DFT results

r2SCAN meta-GGA run on zinc monouranate (Pbcn, #60) finished: density = 8.14 g/cm³, energy above competing phases = 18 meV/atom, cohesive energy = 5.74 eV/atom
r2SCAN meta-GGA run on Al₄SiAs₂Te (I4̄, #82) finished: density = 3.49 g/cm³, energy above competing phases = 30 meV/atom, cohesive energy = 3.78 eV/atom